Compound, System, Method, Remark, Barrier height ΔE‡ referenced to the adsorbed reactant state [eV], ΔE_TS (vs. separated reactants) [eV], Reverse barrier height measured from the adsorbed product state [eV], Maximum rise in energy from any state to a later one on the full reaction and desorption profile [eV]
a-SiO2 slab with a surface OH concentration of 4.1 per nm², "reaction O-H* + SiMe4 → O-SiMe3* + CH4 (first ligand exchange), in-plane supercell area of 1.45 nm²", r²SCAN+rVV10, this method missed its lab check on barriers; one patch of a glass that a learned potential made; the reference surface relaxed to a lower form, 1.57, 0.95, 2.73, 1.57